Computed values

Q: What does r2SCAN+rVV10 give for the etch step (*O)3Si(OH) + HF(g) → (*O)2SiF(OH) + *OH (HF breaking the Si-O back bond) on amorphous SiO₂ surface with OSiMe3 and OH coverages of 2.1 and 2.1 nm⁻², respectively (at the Si that starts bonded to O at 1.60, O at 1.61, O at 1.62 and O at 1.65 Å, whose 1.60 Å bond breaks, 1.45 nm² cell) (remark: one patch of a glass that a learned potential made; one site of one small amorphous model; charges from the smooth valence density)?
A: The Bader charge of the reacting Si atom at the transition state is 3.24 e, the Bader charge of the reacting O atom at the transition state is -1.56 e, the Bader charge of the reacting F atom at the transition state is -0.80 e and the Bader charge of the reacting H atom at the transition state is 0.69 e.

Task: estimate the r2SCAN+rVV10 result for the reaction N-SiH2Cl* + NH2 → N-SiHCl* + NH3 (hydrogen abstraction by a radical; following N-H* + SiH2Cl2 → N-SiH2Cl* + HCl; the grafted Si is bonded to one NH of the surface) on β-Si3N4(0001) with 6.0 NH2 and 6.0 NH per nm² (1.50 nm² cell) (remark: charges from the smooth valence density).
Answer: Bader charge on the reacting Si atom in the transition state 2.71 e, Bader charge on the reacting H atom in the transition state -0.45 e and Bader charge on the reacting N atom in the transition state -0.93 e